Simulation summary

| Formula | Case | Theory | Remark | Dissociation energy D_0 [eV] |
|---|---|---|---|---|
| gas-phase dissociation Ti(NCO)(OMe)3⁺ → Ti(NCO)(OMe)2 + OCH3⁺ (rearranged) | - | ωB97M-V//ωB97X-D3(BJ) | not checked against measurements | 1.68 |
| gas-phase dissociation AlH(NMe2)2⁺ → AlH(NMe2) + NMe2⁺ | - | ωB97M-V//ωB97X-D3(BJ) | not checked against measurements; a ground state's spin is unsure; the ion is taken intact, though it has a lower isomer | 5.09 |
| gas-phase dissociation BH3(thf)⁻ (in loosely held pieces) → BH2(thf) + H⁻ | thf: tetrahydrofuran | ωB97M-V//ωB97X-D3(BJ) | not checked against measurements; the ion is at best metastable; a dipole-bound anion wouldn't show in this basis | 3.07 |
| gas-phase dissociation 4-ClC6H4NH2⁺ → C6H4Cl (SMILES Clc1cc[c]cc1) + NH2⁺ | parent molecule: 4-chloroaniline | ωB97M-V//ωB97X-D3(BJ) | not checked against measurements | 8.04 |
| gas-phase dissociation SnMe(SiH3)⁺ (rearranged) → SnMe⁺ + SiH3 | - | ωB97M-V//ωB97X-D3(BJ) | not checked against measurements | 1.90 |
| gas-phase dissociation GeH3(iPr)⁺ → GeH2(iPr)⁺ + H | - | ωB97M-V//ωB97X-D3(BJ) | not checked against measurements | 1.63 |
| the gas-phase dissociation SnH3(OMe)⁺ → SnH3⁺ + OCH3 | - | ωB97M-V//ωB97X-D3(BJ) | not checked against measurements | 1.64 |
| gas-phase dissociation Me2S2⁺ → CH3SS + CH3⁺ | parent molecule: dimethyl disulfide | ωB97M-V//ωB97X-D3(BJ) | not checked against measurements | 4.25 |
| gas-phase dissociation ZrCl3(SMe)⁻ → ZrCl2(SMe) + Cl⁻ | - | ωB97M-V//ωB97X-D3(BJ) | not checked against measurements | 2.96 |
| gas-phase fragmentation of WF<sub>5</sub>⁺ to F⁺ and neutral WF<sub>4</sub> | - | ωB97M-V//ωB97X-D3(BJ) | not checked against measurements | 12.84 |
| F⁻ + RuF(CO) dissociation channel of isolated RuF2(CO)⁻ | - | ωB97M-V//ωB97X-D3(BJ) | not checked against measurements | 3.64 |
| SnCl(AsH<sub>3</sub>)⁺ formation from gaseous SnCl<sub>2</sub>(AsH<sub>3</sub>)⁺ by neutral loss of Cl | - | ωB97M-V//ωB97X-D3(BJ) | not checked against measurements | 1.65 |
| gas-phase dissociation ZrCl4(py)⁻ → ZrCl4⁻ + pyridine | py: pyridine | ωB97M-V//ωB97X-D3(BJ) | not checked against measurements | 0.74 |
| breakup of the free negative ion ClO<sub>2</sub>⁻ into ClO⁻ and O fragments | - | ωB97M-V//ωB97X-D3(BJ) | not checked against measurements | 2.35 |
| formation of the GaCl<sub>2</sub>⁻ product ion from gas-phase GaCl<sub>2</sub>(NSi<sub>2</sub>H<sub>6</sub>)⁻ by NSi<sub>2</sub>H<sub>6</sub> loss | - | ωB97M-V//ωB97X-D3(BJ) | not checked against measurements | 2.48 |
| gas-phase dissociation ZnMe(SH)⁺ → Zn(SH) + CH3⁺ | - | ωB97M-V//ωB97X-D3(BJ) | not checked against measurements | 3.56 |
| gas-phase dissociation Y(vinyl)Cl2⁺ (rearranged) → YCl2⁺ + C2H3 | - | ωB97M-V//ωB97X-D3(BJ) | not checked against measurements | 1.41 |
| the gas-phase dissociation SiBr3I⁻ → SiBr3 + I⁻ | - | ωB97M-V//ωB97X-D3(BJ) | not checked against measurements | 1.46 |
| gas-phase dissociation MoO(NMe2)⁻ → MoO⁻ + NMe2 | - | ωB97M-V//ωB97X-D3(BJ) | not checked against measurements; a ground state's spin is unsure | 3.24 |
| loss of a neutral H atom from gaseous TiH⁻ to give Ti⁻ | - | ωB97M-V//ωB97X-D3(BJ) | not checked against measurements | 2.88 |
| the gas-phase dissociation MgCl(NH2)⁻ → Mg(NH2) + Cl⁻ | - | ωB97M-V//ωB97X-D3(BJ) | not checked against measurements | 1.84 |
| the gas-phase dissociation NbF4(NCO)⁺ → NbF4⁺ + NCO | - | ωB97M-V//ωB97X-D3(BJ) | not checked against measurements | 1.25 |
| breakup of the free MoO<sub>2</sub>(OH)<sub>2</sub>⁻ ion into separated MoO<sub>2</sub>(OH) and OH⁻ fragments | - | ωB97M-V//ωB97X-D3(BJ) | not checked against measurements | 4.41 |
| the gas-phase dissociation (SiMe2OMe)2O⁻ (in loosely held pieces) → CH3Si(O)(CH3)OSi(CH3)2OCH3⁻ + CH3 | parent molecule: 1,3-dimethoxytetramethyldisiloxane | ωB97M-V//ωB97X-D3(BJ) | not checked against measurements; the ion is at best metastable | 0.19 |